Calculated properties

Crystal & Space group & Case & Method & Remark & Result \\
\hline
a-Ga-Zn-O (cation ratio Ga:Zn = 2:1) & - & O atom (bonded to 3 Ga at 1.87 to 1.89 Å), sample 6, generated by quenching, no defect introduced & DFT-r2SCAN & such values missed their lab check; a learned potential made the glass & electric quadrupole coupling constant C_Q of the O-17 nucleus 5.68 MHz; asymmetry parameter of the nuclear quadrupole interaction 0.21 \\
MeOH adsorbed on hydroxylated α-Al2O3(1-102), with 4.1 terminal OH and 4.1 bridging OH per nm² & - & non-dissociative adsorption, θ = 0.82 nm⁻² & rev-vdW-DF2//r2SCAN+rVV10 & not checked against measurements & binding energy to the surface (negative if bound) -1.63 eV \\
bare Pd(111) & - & I atom (bonded to 3 Pd of the surface; one of 2 alike) of reacted SiH2I2 (split into SiH (on Pd), H (on Pd) and 2 × I (on Pd)), coverage 0.95 per nm² & r2SCAN ΔSCF on r2SCAN+rVV10 geometries & its lab check passed, but had no case like this; other products may be lower & I 3d5/2 binding energy (referenced to the Fermi level, calibrated to one measured line) 619.23 eV \\
(111) face of bare aluminum & - & ordered monolayer of the sulfonic acid C10H5F17O3S (R-SO3H → RSO3* + ½ H2, R = 1H,1H,2H,2H-perfluorodecyl), 1-molecule cell, 2.42 molecules/nm² & rev-vdW-DF2 & - & number of tail bonds in the gauche conformation 0 per cell; mean count of surface attachment bonds 2 per molecule; average O–Al bond length (molecule–surface) 1.96 Å \\
the reaction MoO(CH2CHCH2)* → MoO* + CH2CHCH2* on Mo(111) & - & - & harmonic transition-state theory on r2SCAN+rVV10//rev-vdW-DF2 & the same calculation in rev-vdW-DF2 missed its lab check on barriers; DFT didn't follow the whole path & lg(k_fwd/s⁻¹) at 200 °C 6.5; lg(k_fwd/s⁻¹) at 300 °C 7.8; lg(k_fwd/s⁻¹) at 400 °C 8.7; log10(k_rev/s⁻¹) at 300 °C, per site at unit coverages 9.7 \\
Hf at the Σ5 (210)[001] symmetric tilt grain boundary in fcc Cu & - & one solute atom per 0.86 nm² & DFT-r2SCAN & this method missed its lab check & ΔE_seg for the most stable segregation site, bulk Cu substitutional reference (negative = attractive) -0.93 eV \\
amorphous phase of InGaZnO₄ (3 K/ps quench) & - & O atom (neighbours Zn at 1.94 Å (which has 4 O), Zn at 2.03 Å (4 O), Zn at 2.11 Å (4 O), In at 2.13 Å (6 O); 3.46 Å from the defect) at an O vacancy (charge +2; the missing O was bonded to 2 In and 2 Zn; nearest metals Zn at 2.1 Å, In at 2.2 Å, In at 2.3 Å, Zn at 2.5 Å and Ga at 2.7 Å) & r2SCAN with a full core hole & such values missed their lab check; a learned potential made the glass; includes a lasting rearrangement of the glass & change in oxygen K-edge X-ray absorption onset energy from that of the same atom without the defect 0.35 eV; O K-edge XANES centroid shift (same atom, with defect minus without) -0.14 eV \\
InAlP₂ (space group P-4m2) in which Ge replaces 6.25% of the Al atoms (6.8×10²⁰ cm⁻³) & - & chemically ordered alloy, periodic neutral impurities, r2SCAN lattice of the undoped host, spin-orbit coupling neglected & LAK on r2SCAN geometries & not checked against measurements & conduction band velocity renormalization v/v_undoped at the nominal Fermi level for one electron per dopant (corrected for Brillouin-zone folding) 1; spectral weight of the unfolded conduction band at the level corresponding to one electron per dopant 94 %; proportion of conduction-band wavefunction weight on Ge sites at E_F assuming one electron per dopant 6.4 %; pre-doping CB weight on the replaced atom at E_F for 1 e⁻ per dopant 1.3 % \\
a-In–Ga–Zn–O with cation ratio In:Ga:Zn = 4:1:1 & - & O atom (bonded to 4 In; 3.16 Å from the defect) at an O vacancy (charge +2; the missing O was bonded to 3 In; nearest metals In at 2.3 Å, In at 2.4 Å, In at 2.8 Å, In at 3.6 Å and In at 3.6 Å) & LAK on r2SCAN geometries & such values missed their lab check; a learned potential made the glass; includes a lasting rearrangement of the glass & electric quadrupole coupling constant C_Q of the O-17 nucleus 2.13 MHz \\
LiF(100) surface & - & ligand transfer F* + BBr3 → Br* + BFBr2, which hands Br to a top Li atom (originally bonded to 5 F), 1.18 nm² surface cell & HSE06-D3(BJ)//r2SCAN+rVV10 & r2SCAN+rVV10 missed its lab check on barriers; a lower path may exist; a more strongly bound state lies off this path; the saddle may be that of another motion & overall barrier height with desorption, max(E_j − E_i) for state j after state i 0.64 eV \\
the reaction SiH3Cl* → SiH3* + Cl* on Si-terminated tetragonal WSi2(112) precovered with 18.5 W per nm² & - & 1.24 nm² cell & rev-vdW-DF2 & this method missed its lab check on clean surfaces' barriers; an adsorbed state may be short-lived; the layer is metastable; no saddle, as the path falls straight to the products; a reactant or product has no intact minimum & maximum energy along the proposed path relative to the separately adsorbed products 1.60 eV \\
beta-Si₃N₄ & P6₃/m, No. 176 & Tc at the Si position (Tc_Si), charge 0, spin 1/2, about Cs symmetry, nucleus: Si with 4 N at 1.70 to 1.74 Å, 3.01 Å from the atom with the most spin, mean of 2 alike & DD-PBE0 on HSE06 geometries & the isotropic part lacks core polarization & isotropic hyperfine constant a(²⁹Si) 3.36 MHz; ²⁹Si dipolar hyperfine coupling T (A∥ = a_iso + 2T) -0.53 MHz \\
dehydrated amorphous SiO₂ with strained, exposed Si sites and 1.4 free OH/nm² & - & Si atom (bonded to H and 3 N) of intact adsorbed SiH(NMe2)3, surface coverage 0.69 nm⁻² & r2SCAN ΔSCF on r2SCAN+rVV10 geometries & its lab check passed, but had no case like this; one small patch, and a learned potential made the glass; the surface is metastable, as it has a lower form; at best metastable, as a reacted form is lower & Si 2p3/2 core ionization energy (relative to the vacuum level of the surface with no adsorbate, calibrated using one experimental peak) 107.52 eV; Si 2p3/2 CLS relative to the substrate component -1.29 eV; Si 2p3/2 initial-state shift vs. the substrate line -0.80 eV; Si 2p3/2 final-state shift vs. the substrate line -0.49 eV \\
wurtzite AlN & P6₃mc, No. 186 & vacancy–Ga complex (V_Al–Ga_Al), charge -2, spin 1/2, about Cs symmetry, nucleus: Ga with 4 N at 1.91 to 1.95 Å, part of the defect, 1.92 Å from the atom with the most spin & DD-PBE0 on HSE06 geometries & - & C_Q(⁶⁹Ga) -15.8 MHz; site spin magnetisation (Voronoi-cell integration) -0.003 electrons \\
amorphous In-Ga oxide (In:Ga = 2:1) & - & O atom (neighbours Ga at 1.93 Å (which has 5 O), In at 2.13 Å (5 O), In at 2.14 Å (5 O); 2.8 Å from the defect) at an O vacancy (charge 0; the missing O was bonded to 2 In and 1 Ga; nearest metals Ga at 1.7 Å, In at 1.9 Å, In at 2.4 Å, In at 3.0 Å and Ga at 3.1 Å) & r2SCAN with half a core hole & such values missed their lab check; a learned potential made the glass & change in oxygen K-edge X-ray absorption onset energy from that of the same atom without the defect -0.40 eV; O K-edge XANES centroid shift (same atom, with defect minus without) -0.02 eV \\
ZnF₂(110) surface & - & ligand transfer F* + HCOOH → HCOO* + HF, which hands HCOO to a top Zn atom (originally bonded to 5 F), 1.65 nm² surface cell & RPBE//r2SCAN+rVV10 & not checked against measurements & ΔE_ads before reaction (negative if bound) -0.63 eV; reaction energy before product desorption, relative to the separated reactants 0.06 eV; energy change of reaction at infinite separation of reactants and products, using the lowest-energy form of the surface found -0.02 eV \\
a-In-Ga-O (cation ratio In:Ga = 1:1) & - & O atom (neighbours Ga at 1.86 Å (which has 4 O), Ga at 1.96 Å (4 O), In at 2.06 Å (6 O); 3.01 Å from the defect) at an O vacancy with one H 2.1 Å away (charge -1; as H on metal; the missing O was bonded to 2 In and 1 Ga; the metals nearest to the vacant site are Ga at 1.6 Å, In at 2.0 Å, In at 2.2 Å, In at 3.7 Å and Ga at 3.7 Å) & DFT-r2SCAN & not checked against measurements; a learned potential made the glass; it may ionize in a larger cell; metals trap two of the electrons, and in HSE06 such forms are almost never as stable as charge +1; without the cell's charged background, about 0.2 eV higher per unit of positive charge; with the core hole its sign may differ & initial-state O 1s core-level binding energy shift relative to the O average in the defect-free film -0.37 eV; initial-state oxygen 1s core-electron binding energy minus that of the same atom without the defect -0.39 eV \\
initially bare bixbyite-type Y₂O₃(111) after O → 2 Br exchange at 3.1 O sites per nm² & - & reaction O(surface) + 2 HBr(g) → 2 Br(surface) + H2O(g), 1.94 nm² surface cell & RPBE//r2SCAN+rVV10 & not checked against measurements; a rebuilt layer, which a real surface needn't reach & cumulative average reaction energy up to this coverage, starting from zero -2.10 eV; ΔE_r averaged over the coverage interval starting at 1.5 nm⁻² and ending at this coverage -1.36 eV \\
m-HfO₂ & - & Sn–Sn complex (Sn_Hf–Sn_Hf), charge +1, spin 1/2, about C1 symmetry, nucleus: O with 3 Hf at 2.03 to 2.16 Å, 2.83 Å from the atom with the most spin & PBEsol on HSE06 geometries & - & isotropic ¹⁷O hyperfine constant A_iso -3.39 MHz; A_dip(¹⁷O) (A∥ = A_iso + 2A_dip) -9.43 MHz; ¹⁷O C_Q -1.02 MHz; site spin magnetisation (Voronoi-cell integration) 0.060 electrons \\
H loss from Si₃H₈* to give SiH₃SiH₂SiH₂* and H* on the Si-terminated (10-12) facet of NbSi₂ already carrying 6.5 Br adatoms per nm² & - & surface cell area 1.53 nm² & r2SCAN+rVV10//rev-vdW-DF2 & not checked against measurements; the surface itself rearranges; an adsorbed state may be short-lived & reaction energy with each species adsorbed separately -0.31 eV \\
first transition state in the aqueous oxidation of the Si-Ge bond of Si(OH)-Ge at a corner of a ten-atom cage cut from silicon and capped with H, as on a (111) face, with Si elsewhere (a cluster model of SiGe) by H2O2 & - & 3 further explicit waters, etchant at 1 mol/L, multistep oxidation; at this point: Si-O forms and H transfer & B3LYP-D4/C-PCM & - & Si–Ge(leaving group) distance 2.526 Å; abs(ν_imag) 452 cm^-1; silicon–oxygen separation along the forming bond 2.021 Å; ∠(incoming group···central atom–leaving group) 173 deg \\
Si0.5Ge0.5(100)-(2×1), with one Cl on each dimer atom & - & surface Si atom (bonded to Cl, Si and 2 Ge, and to N of the adsorbate; 1.9 Å below the adsorbate-free surface's top heavy atom) beside intact adsorbed aniline, coverage 0.82 per nm² & r2SCAN+rVV10 & one random arrangement of the alloy & internuclear distance of the silicon-chlorine bond 2.19 Å; Si-Si bond distance 2.36 Å; d_min(Si–Ge) 2.43 Å; distance from Si to its farthest bonded Ge neighbor 2.62 Å; Si–N(ads) bond length 1.99 Å \\
TiSi & Pnma & Pt migration by the vacancy mechanism, on Ti's site, paired with a vacancy of Ti, axes b < c < a & DFT-r2SCAN & not checked against measurements; activation energies built on it missed their lab check & diffusion barrier along [010] 3.31 eV; E_m (3D), upper bound 3.76 eV; peak energy of the highest impurity–vacancy exchange step, measured from the most strongly bound impurity–vacancy pair 1.28 eV \\
a-In-Zn-O (cation ratio In:Zn = 1:5) & - & O atom (of a hydroxyl; neighbours Zn at 1.99 Å (which has 4 O), Zn at 2.04 Å (4 O), Zn at 2.16 Å (5 O); H at 1.024 Å; 1.02 Å from the defect) at interstitial H (charge +1; as a hydroxyl; nearest metals Zn at 2.2 Å, Zn at 2.4 Å, Zn at 2.5 Å, Zn at 2.6 Å and Zn at 3.0 Å), broadening width 1 eV, energies corrected to reproduce the experimental peak in ZnO & LAK with a full core hole on r2SCAN geometries & such values missed their lab check; a learned potential made the glass; includes a lasting rearrangement of the glass & leading-edge position of the O K-edge XAS at σ_abs = 0.25 Mb 533.14 eV; center of gravity of the O K-edge absorption from 528 to 548 eV 539.55 eV; O K-edge XAS peak position (1st of 2 peaks) 535.0 eV; energy position of oxygen K-edge XANES peak 2 of 2 539.8 eV \\
VSi₂ & P6₂22, No. 180 & freestanding [0001]-oriented nanowire, 0.61 nm in diameter,, wire stoichiometry V₅Si₁₀, 15 atoms in the 1D unit cell & RPBE on rescaled r2SCAN geometries & not checked against measurements; partly reconstructed from the ideal cut & per-atom excess energy E_exc vs. bulk (0 K) 0.863 eV/atom; excess energy per unit nominal surface area at 0 K 1.66 J m-2 \\
a-In-Zn-O (cation ratio In:Zn = 5:1) & - & O atom (bonded to 4 In; 2.46 Å from the defect) at an O vacancy (charge +2; the missing O was bonded to 3 In; nearest metals In at 2.3 Å, In at 2.5 Å, In at 2.8 Å, In at 3.2 Å and In at 3.2 Å) & DFT-r2SCAN & not checked against measurements; a learned potential made the glass; without the cell's charged background, about 0.2 eV higher per unit of positive charge; with the core hole its sign may differ & initial-state O 1s core-level binding energy shift relative to the O average in the defect-free film 0.28 eV; initial-state oxygen 1s core-electron binding energy minus that of the same atom without the defect 0.17 eV \\
zinc-blende InP & F-43m & Ga on P's site, charge 0, spin 1, about C3v symmetry, nucleus: P with 4 In at 2.56 to 2.57 Å, 4.18 Å from the atom with the most spin, mean of 6 alike & r2SCAN on HSE06 geometries & the ground state is unsure; the isotropic part lacks core polarization & ³¹P isotropic hyperfine interaction a_iso 41.3 MHz; ³¹P anisotropic hyperfine coupling constant b (A∥ = a + 2b) 12.6 MHz \\
reaction 2 MoOCl4(g) + 2/3 Si3H8(g) → MoSi2(s) + MoO2Cl2(g) + 3 Cl2(g) + 8/3 H2(g) & - & - & RPBE//rev-vdW-DF2 & this method missed its lab check, putting depositions too far uphill & reaction energy (electronic) 4.52 eV; reaction free energy at 200 °C with each gas at 1 bar 2.23 eV; reaction free energy at 300 °C with each gas at 1 bar 1.80 eV; reaction free energy at 400 °C with each gas at 1 bar 1.36 eV \\
gas-phase ion-pair formation e⁻ + ZrF2(NMe2)2 → ZrF2(NMe2)⁻ + NMe2⁺ (rearranged) + e⁻ & - & - & PBE0-D3(BJ)//ωB97X-D3(BJ) & not checked against measurements & minimum energy thermochemically required for the reaction at 0 K 9.03 eV \\
reaction Pt(CH3)2(cod)(g) + 10 N2H4(g) → Pt(s) + 10 HCN(g) + 9 H2(g) + 10 NH3(g) & - & cod: 1,5-cyclooctadiene & ωB97M-V with measured sublimation enthalpies & this method missed its lab check & reaction enthalpy ΔH at T = 298 K -1.15 eV \\
the aqueous equilibrium [Sn(OH)6]²⁻ + C2H5NO2 ⇌ [Sn(C2H4NO2)(OH)5]²⁻ + H2O & - & ligand, in any protonation state: glycinate & r2SCAN-D4/SMD//B3LYP-D4 with 12 explicit outer waters & not checked against measurements, and ωB97M-V/SMD's mean absolute error on binding constants is 2.5 log units & log K value for the reaction at 25 °C -1.0 \\
isolated Ti adatom at the A-type step (square microfacet) of Ir(111) & - & - & transition-state theory on PBEsol with r2SCAN+rVV10's prefactor & the same calculation in r2SCAN+rVV10 missed its lab check on barriers & intralayer hop rate per path on the terrace, 25 °C 280000 s⁻¹; intralayer hop rate per path on the terrace, 100 °C 7.6e+06 s⁻¹; intralayer hop rate per path on the terrace, 250 °C 3.2e+08 s⁻¹; intralayer hop rate per path on the terrace, 400 °C 2.6e+09 s⁻¹ \\